* the reaction RuO3* → RuO2* + O* on Ru(0001): harmonic transition-state theory on r2SCAN+rVV10//rev-vdW-DF2 (remark: the same calculation in rev-vdW-DF2 missed its lab check on barriers; the saddle has no imaginary mode on a rigid slab) log10 of the forward rate constant in s⁻¹ (200 °C) 9.0, log10 of the forward rate constant in s⁻¹ (300 °C) 9.7, log10 of the forward rate constant in s⁻¹ (400 °C) 10.1, log10 of the backward rate constant in s⁻¹ (300 °C, per site at unit coverages) 2.6, log10 of the reaction probability per collision from the gas (300 °C) 0.0